Simulation summary

compound	case	theory	remark	transition-state Cl–Si bond length for the bond being broken [Å]	absolute value of the transition-state imaginary frequency, frozen slab [1/cm]	Q_ads^TS (Bader, net) [e]	ΔZPE‡ (forward) [eV]
SiBrCl(ads) → SiBr(ads) + Cl(ads) on clean Si-terminated ZrSi2(021), axes c < a < b	-	rev-vdW-DF2	the saddle is mainly another motion than the bond's breaking	2.31	15	-0.46	-0.01
the reaction SiHCl3* → SiHCl2* + Cl* on Ni/Si-terminated NiSi(111) precovered with 8.6 CO per nm²	1.16 nm² cell	rev-vdW-DF2	the barrier may be too high, as the path starts above the reactants' lowest state; the surface itself rearranges; the layer rearranges into a higher form than its reference, and a lower one may exist; further bonds break past the saddle	2.83	78	-0.52	-0.11
SiClI* dissociation to SiI* + Cl* on the CoSi2(110) surface exposing both Co and Si	-	rev-vdW-DF2	the barrier may be too low, as DFT didn't follow the whole path	2.69	29	-0.40	-0.02